compound & space group & method & result & experiment \\
\hline
CoSO$_4$ & I$\bar{4}$ & r2SCAN+U & density 2.80 g/cm³; energy above competing phases 49 meV/atom & CoSO4 (phase not stated): density 3.71 g/cm³ (298 K, relative to water at 25 C) \\
ScMgGa & P4/nmm & r2SCAN & density 3.79 g/cm³; energy above competing phases 86 meV/atom; cohesive energy 3.25 eV/atom; states at Fermi level 0.57 per eV per atom & - \\
3R-MoS2 & R3m & r2SCAN+rVV10 & density 4.91 g/cm³; energy above competing phases -259 meV/atom; cohesive energy 5.04 eV/atom & density 5.0098 g/cm³ (3R, single crystal); MoS2 (P63/mmc): cohesive energy 5.18 eV per atom \\
PClF2 & P-1 & r2SCAN+D4 & density 1.95 g/cm³; energy above competing phases 51 meV/atom & - \\
ZrTa2ReOs2 & P-3m1 & r2SCAN & density 17.13 g/cm³; cohesive energy 8.02 eV/atom; states at Fermi level 0.374 per eV per atom & - \\
PdZrF$_6$ & R$\bar{3}$ & PBE & density 3.60 g/cm³; energy above competing phases 0 meV/atom; cohesive energy 4.84 eV/atom & - \\
RbMnO4 & Pnma & r2SCAN & density 3.31 g/cm³; energy above competing phases 11 meV/atom; cohesive energy 4.13 eV/atom & density 3.235 g/cm³ (283.55 K) \\
SeO$_2$ & Pm & r2SCAN+rVV10 & density 3.96 g/cm³; energy above competing phases 44 meV/atom; cohesive energy 3.51 eV/atom & SeO2 (selenolite, P42/mbc): density 4.162 g/cm³ \\
Pb$_2$V$_5$O$_8$(PO$_4$)$_3$ & P1 & r2SCAN+U & density 4.85 g/cm³; energy above competing phases 29 meV/atom & - \\
BiFeO3 & P4mm & r2SCAN+rVV10 & density 8.01 g/cm³; energy above competing phases 16 meV/atom; cohesive energy 4.73 eV/atom & BiFeO3 (perovskite, R3c): density 8.331 g/cm³ (from unit-cell volume) \\
SrMn$_4$O$_8$ & P$\bar{1}$ & r2SCAN+U & density 4.62 g/cm³; energy above competing phases 168 meV/atom & - \\
LiAl(SO$_4$)$_2$ & P1 & r2SCAN & density 2.81 g/cm³; energy above competing phases 23 meV/atom; cohesive energy 4.82 eV/atom & - \\
Tl2Cd3Se4 & C2/c & r2SCAN+rVV10 & density 7.18 g/cm³; energy above competing phases 12 meV/atom; cohesive energy 2.78 eV/atom & - \\
LiAlV4O6 & P-31m & r2SCAN+U & density 4.98 g/cm³ & - \\
CaHgSn & P63/mmc & r2SCAN & density 7.26 g/cm³; energy above competing phases 75 meV/atom; cohesive energy 2.46 eV/atom; states at Fermi level 0.20 per eV per atom & - \\
K$_3$BCl$_6$ & C2/m & r2SCAN+rVV10 & density 1.96 g/cm³; energy above competing phases 47 meV/atom; cohesive energy 3.51 eV/atom & - \\
TmHf$_5$NiTe$_2$ & Amm2 & r2SCAN & density 12.08 g/cm³; energy above competing phases 100 meV/atom; states at Fermi level 0.57 per eV per atom & - \\
Mn$_2$ScTaO$_6$ & R3 & r2SCAN+U & density 6.17 g/cm³; energy above competing phases 6 meV/atom & - \\
Mg$_{12}$ZrAl$_{16}$ & I$\bar{4}$3m & PBEsol & density 2.44 g/cm³; states at Fermi level 0.47 per eV per atom & - \\
BI$_3$ & P6$_3$/m & r2SCAN+D4 & density 4.09 g/cm³ & density 3.96 g/cm³ (298 K) \\
MnPd$_2$ & Pnma & r2SCAN & density 9.98 g/cm³; energy above competing phases -14 meV/atom; cohesive energy 4.26 eV/atom; states at Fermi level 0.20 per eV per atom & - \\
BaSrTi2O6 & C2221 & r2SCAN & density 5.22 g/cm³; cohesive energy 6.38 eV/atom & - \\
EuNiIn$_2$ & Cmcm & PBE & density 8.10 g/cm³; energy above competing phases -2 meV/atom; cohesive energy 3.23 eV/atom; states at Fermi level 0.83 per eV per atom & - \\
YAlC & P4/nmm & r2SCAN & density 4.21 g/cm³; cohesive energy 5.54 eV/atom; states at Fermi level 0.22 per eV per atom & - \\